crystal  case  method  remark  ΔE_elec of reaction [eV]  thermodynamic driving force as ΔG of reaction at 200 °C, each gas at 1 bar [eV]  thermodynamic driving force as ΔG of reaction at 300 °C, each gas at 1 bar [eV]  thermodynamic driving force as ΔG of reaction at 400 °C, each gas at 1 bar [eV]
reaction Co(acac)3(g) + 2 SiH4(g) → CoSi2(s) + 6 C2H4(g) + 3 CO2(g) + 5/2 H2(g)  acac: acetylacetonate  optB88-vdW//rev-vdW-DF2  this method missed its lab check, putting depositions too far uphill  2.73  -3.70  -4.94  -6.18
reaction 3 NiCp2(g) + 2 SiCl4(g) + 7 H2(g) → Ni3Si2(s) + 6 CpH(g) + 8 HCl(g)  -  r2SCAN+rVV10//rev-vdW-DF2  this method missed its lab check, putting depositions too far uphill  2.11  0.54  0.12  -0.27
reaction Ti(CH3)2Cp2(g) + 17/2 [AlH(CH3)2]2(g) → Al3Ti(s) + 2 AlCp(g) + 12 Al(CH3)3(g) + 17/2 H2(g)  -  rev-vdW-DF2  this method missed its lab check, putting depositions too far uphill  7.20  -2.59  -4.45  -6.31
reaction Mo(PhMe)2(g) + 3 NH3(g) → Mo(s) + 11/2 C2H4(g) + 3 HCN(g)  -  rev-vdW-DF2  this method missed its lab check, putting depositions too far uphill  7.46  3.04  2.22  1.42
reaction 2 Co(EtCp)2(g) + 9 Al(CH3)3(g) + 47/2 H2(g) → Co2Al9(s) + 14 C2H4(g) + 27 CH4(g)  -  optB88-vdW//rev-vdW-DF2  this method missed its lab check, putting depositions too far uphill  -16.82  -16.75  -17.41  -17.94
reaction Ru(EtCp)2(g) + 37/2 O2(g) → Ru(s) + 14 CO2(g) + 9 H2O(g)  -  r2SCAN+rVV10//rev-vdW-DF2  this method missed its lab check, putting depositions too far uphill  -75.22  -76.87  -77.30  -77.75
reaction 11 NiSi2(s) + NiCp2(g) → 12 NiSi(s) + 10 SiC(s) + 5 H2(g)  -  rev-vdW-DF2  this method missed its lab check, putting depositions too far uphill  -9.25  -11.60  -11.86  -12.13
reaction WOCl4(g) + 10 SiH3Cl(g) → WSi2(s) + 7 SiCl2(g) + SiO(g) + 15 H2(g)  -  optB88-vdW//rev-vdW-DF2  this method missed its lab check, putting depositions too far uphill  8.11  0.20  -1.26  -2.74